formula; case; theory; shortest P–O bond length [Å]; d_max(P–O) [Å]; P–C bond length [Å]; perpendicular height above the outermost heavy atom of the adsorbate-free substrate [Å]
pristine ruthenium (0001) substrate; P atom (bonded to 3 O and C) of intact adsorbed BuPO3H2, adsorption density 0.63 nm⁻²; r²SCAN+rVV10; 1.50; 1.58; 1.78; 3.3